ordered In0.125Ga0.5Al0.375Sb in R3m, rhombohedral by PBE+D4 (remark: doubtful: it includes the strain energy of another functional's geometry) → E_form -0.06 eV per atom
Mg4SeTe3 in P-4m2 by r²SCAN → E_form -1.15 eV per atom
4H-stannic sulfide in P6_3mc, hexagonal by PET-OMat-S (machine-learned potential) (remark: doubtful: it includes the strain energy of another functional's geometry) → E_form -0.37 eV per atom [lab value: SnS2 (P-3m1): formation enthalpy -154 kJ/mol (298 K)]
WSeTe in P-3m1, trigonal by GGA-PBE (remark: doubtful: it includes the strain energy of another functional's geometry) → E_form -0.20 eV per atom
Ca3Ni2Zn2Si4 in P-3m1 by GGA-PBE → E_form -0.30 eV per atom
In4TeSe2S in P3m1 by PBE+D4 → E_form -0.46 eV per atom
SnAl2O5 in Pnma, orthorhombic by GGA-PBEsol → E_form -2.43 eV per atom
ZrSc2MgO6 in P2_1/c, monoclinic by MACE-MPA-0 (machine-learned potential) → E_form -3.38 eV per atom
ordered Mg0.2Zn0.8Se0.6Te0.4 in R3m, rhombohedral by GGA-PBEsol → E_form -0.63 eV per atom
ReMoSe4 in P-6m2, hexagonal by rev-vdW-DF2 → E_form -0.38 eV per atom
ordered Hg0.5Mg0.5Se in P3m1, trigonal, P3m1 ordered phase, 38% dissimilar pairs by RPBE (remark: doubtful: it includes the strain energy of another functional's geometry) → E_form -0.60 eV per atom
ordered Ge1.5Si1.5C in P3m1, trigonal by WC (remark: doubtful: it includes the strain energy of another functional's geometry) → E_form 0.45 eV per atom
Zn2Si in Fd-3m by PET-MAD-S 1.6 (machine-learned potential) → E_form 0.43 eV per atom
Ga2NP in P3m1, trigonal by r2SCAN+rVV10 (remark: doubtful: it includes the strain energy of another functional's geometry) → E_form -0.35 eV per atom
Bi2ZnBa2 in Ibam, orthorhombic by PET-MAD-S 1.6 (machine-learned potential) → E_form -0.95 eV per atom
PdNiSi2 in P21/m by PET-OMat-S (machine-learned potential) → E_form -0.48 eV per atom
Mn3Sr2Ba2F14 in P-62m, hexagonal by PBE+U → E_form -3.65 eV per atom
stannite Cu2HgSnSe4 in I-42m by TPSS (remark: doubtful: it includes the strain energy of another functional's geometry) → E_form -0.22 eV per atom
L12 Ni3Cu by GGA-PBEsol → E_form 0.03 eV per atom
V2CdBa3O9 in P-3m1, trigonal by PBE+U → E_form -2.68 eV per atom
Hg7S5Se2 in R3m, rhombohedral by GGA-PBE (remark: doubtful: it includes the strain energy of another functional's geometry) → E_form -0.13 eV per atom
Mn2AsBr in R3m, rhombohedral by rev-vdW-DF2 → E_form -0.08 eV per atom
Hg2MgS2Se in P3m1, trigonal by GGA-PBE (remark: doubtful) → E_form -0.52 eV per atom
ZrSn2SiGe4 in Cm, monoclinic, Cm ordered phase, 0% dissimilar pairs by r²SCAN → E_form 0.08 eV per atom
MoTaC2 in R-3m, rhombohedral by AM05 (remark: doubtful: it includes the strain energy of another functional's geometry) → E_form -0.31 eV per atom
BiRbCs2H6 in Fm-3m, cubic by r²SCAN → E_form -0.03 eV per atom
AlCrTi4N2 in P-6m2, hexagonal by r²SCAN (remark: doubtful: it includes the strain energy of another functional's geometry) → E_form -1.08 eV per atom
Ni3Fe3Se4 in Cm, monoclinic by PET-OMat-S (machine-learned potential) → E_form -0.06 eV per atom
AlNiCoTi in P4mm, tetragonal by LAK (remark: doubtful: it includes the strain energy of another functional's geometry) → E_form -0.46 eV per atom
PtTeSe in P3m1 by LDA (remark: doubtful: it includes the strain energy of another functional's geometry) → E_form -0.36 eV per atom
CsNaNb2O6 in P4/mmm by r²SCAN → E_form -2.58 eV per atom
Y2MgSe4 in P-6m2, hexagonal by MS2 (remark: doubtful: it includes the strain energy of another functional's geometry) → E_form -1.58 eV per atom